Nb2GaC MAX phase in P63/mmc, Pt substituting for Ga, 1 in 8
functional: SevenNet-l3i5 (machine-learned potential)
substitution energy: 0.27 eV

monoclinic TlKTe5 in Cm, Tl-site Pb, 1 in every 4 substituted
functional: PET-MAD-S 1.6 (machine-learned potential)
substitution energy: 0.13 eV

trigonal InSiS3 in P-31m, Si-site Sb, 1 in every 6 substituted
functional: TM
remark: doubtful: it includes the strain energy of another functional's geometry
substitution energy: 2.26 eV

Sc2HfIr9 in P4/mmm, Cu substituting for Ir (site 1 of 4), 1 in 18
functional: PET-MAD-S 1.6 (machine-learned potential)
substitution energy: 0.55 eV

Pt2PdAl in P4/mbm, Zn substituting for Al, 1 in 8
functional: r²SCAN
substitution energy: 1.30 eV

monoclinic Ca3V2O8 (tricalcium divanadate) in C2/m, Ca-site Pb (site 2 of 2), 1 in every 12 substituted
functional: HSE
substitution energy: 4.59 eV

zinc-blende GaAs in F-43m, Ti substituting for Ga, 1 in 16
functional: HSE
remark: doubtful: it includes the strain energy of another functional's geometry
substitution energy: 0.69 eV

monoclinic Zn5PdSr2 in P21/m, Zn-site Cu (3-fold site), 1 in every 20 substituted
functional: optPBE-vdW
remark: doubtful: it includes the strain energy of another functional's geometry
substitution energy: 0.41 eV

Heusler Ni2LiGe, Ni-site Co, 1 in every 16 substituted
functional: HSE
substitution energy: 0.92 eV

GeCu2O4 in C2/c, Sn substituting for Ge, 1 in 4
functional: r2SCAN+rVV10
remark: doubtful: it includes the strain energy of another functional's geometry
substitution energy: 0.72 eV

half-Heusler RuVSb in F-43m, Ru-site Mn, 1 in every 8 substituted
functional: GGA-PBEsol
substitution energy: 0.58 eV

monoclinic ordered Cd0.625Hg0.375Se0.5Te0.5 in Pm, Hg-site Ag (site 1 of 3), 1 in every 6 substituted
functional: optB86b-vdW
remark: doubtful: it includes the strain energy of another functional's geometry
substitution energy: 0.55 eV